With DFT-r2SCAN, we obtain for ScMoC2 (P63/mmc) an a of 3.124 Å, a c-axis length of 10.49 Å, a calculated density of 6.181 g/cc, an average distance from each atom to its closest neighbor of 2.201 Å and a shortest interatomic distance d_min of 2.171 Å.
Calculations on the point defect Pb_Ag in AgAlCu5Pt (No. 160) (site fraction 1/4) with DFT-r2SCAN yield an a of 4.183 Å, a c-axis length of 21.11 Å, a mean distance between the dopant and its 14 nearest neighbours of 2.861 Å and a relative variation of the volume per atom of 2.175 %.